At the one-shot HSE06 on r²SCAN+rVV10 orbitals and geometries level, a free-standing (010) film of 2 cation layers cut from polar orthorhombic (Pca21) Hf0.5Zr0.5O2 (polar axis c, Hf and Zr in alternate planes, bare) (remark: not checked against measurements; the film left that phase as it relaxed, and what it became depends on the search) shows a surface excess energy per unit area relative to the parent crystal, averaged over both sides of 1.584 J/m^2 and an energy with respect to the bulk monoclinic (P21/c) phase of 1379.1 meV per cation.
At the r²SCAN+rVV10 level, a free-standing rhombohedral (R3) HfO2(111) slab with 5 cation layers (indexed on a 5.1 × 5.1 × 5.1 Å cell, with 1 × (OH⁻ added on the positive face and H⁺ added on the negative face) per 44 Å² cell, faces named by its polarization as cut) (remark: not checked against measurements; the film left that phase as it relaxed, and what it became depends on the search) shows a surface excess energy per unit area relative to the parent crystal and gaseous H2O at 0 K, averaged over both sides of 0.794 J/m^2 and a total energy referenced to the bulk monoclinic (P21/c) crystal and isolated H2O molecules at T = 0 K of 407.5 meV per cation.
According to LDA on r²SCAN+rVV10 geometries, a free-standing (111) film of 4 cation layers cut from polar orthorhombic (Pca21) ZrO2 (polar axis c, bare) (remark: not checked against measurements; includes the effect of the field from its faces' net charge) has a surface excess energy per unit area relative to the parent crystal, averaged over both sides of 1.504 J/m^2 and an energy with respect to the bulk monoclinic (P21/c) phase of 576.9 meV per cation.